| crystal | space group | system | method | remark | result | measured |
|---|---|---|---|---|---|---|
| AsNbO4 | Pnna | - | DFT-PBEsol | doubtful: it includes the strain energy of another functional's geometry | E_f -2.00 eV per atom | - |
| Cs2SnGeBr6 | P4/m | - | MACE-MPA-0 (machine-learned potential) | - | B0 21 GPa | - |
| InAgSe₂ | R3̄m, #166 | - | PET-MAD-S 1.6 (machine-learned potential) | - | E_f -0.47 eV per atom | InAgSe2 (I-42d): formation enthalpy = -241.8 kJ/mol |
| NbBiPb₂O₆ | Pmm2, #25 | - | DFT-PBEsol | doubtful | direction-averaged hole mass mh (harmonic mean) 1.501 mₑ | - |
| In₅NAs₄ | Cm, #8 | - | SevenNet-l3i5 (machine-learned potential) | without LO-TO splitting | maximum zone-center phonon frequency (no LO-TO splitting) 382 cm-1 | - |
| ordered Zr₀.₅Ti₀.₅Si | Pmmm, #47 | at 8 GPa | PET-OMat-S (machine-learned potential) | - | volume per atom 15.4 Å^3/atom | - |
| ordered Ga₀.₇₅Al₀.₂₅Sb | Pmm2, #25 | +0.75% uniaxial strain along [010] | DFT-PBEsol | - | volume per atom 28.9 Å^3/atom | - |
| Sc₃Ga₅BAl₃N₁₂ | P31m, #157 | -1% biaxial strain in the (10-10) plane | DFT-PBEsol | - | strain energy 2.454 meV atom⁻¹; average in-plane normal stress (+ tensile, − compressive) -3.409 GPa | - |
| SnSiO4 | Cc | - | DFT-PBE | - | me* 0.71 mₑ | - |
| ZrSiC₂ | R3m, #160 | +1.5% uniaxial strain along [0001] | DFT-r2SCAN | - | wavenumber of the lowest-lying optical phonon at the Brillouin zone centre (negative if imaginary) 143.1 cm-1; average ε∞ 12.57; directionally averaged long-wavelength refractive index 3.545 | - |
| Cu₂HgCdS₄ | P3m1, #156 | - | DFT-PBEsol | - | electronic DOS in a window of about ±0.2 eV centered on the Fermi energy 0.524 states/eV per atom | - |
| GeTiO₄ | P4̄2₁m, #113 | - | PBEsol+U | - | calculated bandgap 1.81 eV | - |